We ran DFT-PBEsol on a Rh adatom on Pd(100) and found that its energy change on exchange with a surface atom is -0.452 eV.